Fe2MoO6 in P42/mnm by r2SCAN+U → bulk modulus 206 GPa
Ba$_{3}$Pb$_{2}$Sn$_{2}$Ge$_{2}$ in P$\bar{1}$, no. 2 by r2SCAN+rVV10 → energy of formation -0.63 eV/atom